{"formula": "ZrZn5", "sg": "#191", "xc": "DFT-r2SCAN", "interband ε2 (3 eV)": 15, "interband ε2 (5 eV)": 13}
{"formula": "Ca3Cu3Zn", "sg": "#12", "xc": "DFT-r2SCAN", "unscreened plasma energy of free electrons [eV]": 3.73, "least unscreened plasma energy over polarisations [eV]": 2.84, "lowest plasmon [eV]": 10.70, "plasmonic quality −ε1/ε2 at 633 nm": 0.98, "sunlight absorbed by an opaque piece [%]": 29, "daylight through a 10 nm film [%]": 39}
{"formula": "HfFe4Al8", "sg": "#139", "xc": "DFT-r2SCAN", "field gradient Vzz (Hf) [×10²¹ V/m²]": 3.27, "field gradient's asymmetry (Hf)": 0.00, "quadrupole coupling size (Hf) [MHz]": 266, "highest NQR line (Hf) [MHz]": 57.1, "field gradient Vzz (Fe) [×10²¹ V/m²]": -2.87, "field gradient's asymmetry (Fe)": 0.26}
{"formula": "CuSnF6", "sg": "#2", "xc": "DFT-r2SCAN", "bulk over shear modulus": 1.21, "longitudinal sound speed [km/s]": 3.52, "transverse sound speed [km/s]": 2.21, "mean sound speed [km/s]": 2.43, "Debye temperature [K]": 307, "minimum lattice thermal conductivity [W/(m K)]": 0.79}